Simulation summary

Task: estimate the TASK result for interstitial H near the orthorhombic Hf<sub>0.5</sub>Zr<sub>0.5</sub>O<sub>2</sub>(100)/amorphous SiO<sub>2</sub> interface (amorphous SiO<sub>2</sub> layer, 2.7 Å away from interface 2, bonded to 1 oxygen when the charge is +1, and to 1 silicon and 1 zirconium when it is -1) (remark: one site in one model; a metastable level in HSE06; its depth differs with its charge; the same calculation in HSE06 missed its lab check).
Answer: transition level above valence band of orthorhombic Hf0.5Zr0.5O2 (0/-1) 2.05 eV